First-principles data

Formula  Symmetry  Case  Theory  Density of states within about 0.2 eV of the Fermi level [states/eV per atom]
WZrHfC  P6̄m2  [0001] axis strained uniaxially by -3%  TPSS  0.862